Simulation summary

r2SCAN run on trigonal Al3Pd2 in P-3m1, D513 structure, in tension along [0001], other stresses relaxed finished: min. Pd-Al distance at max. stress (neighbors defined at zero strain) = 2.56 Å, d_max(Pd–Al) at peak stress over pairs that are neighbors at zero strain = 3.30 Å, min. Pd-Pd distance at max. stress (neighbors defined at zero strain) = 3.18 Å, length of the longest original Pd–Pd bond at the stress maximum = 3.18 Å, min. Al-Al distance at max. stress (neighbors defined at zero strain) = 2.83 Å, length of the longest original Al–Al bond at the stress maximum = 3.21 Å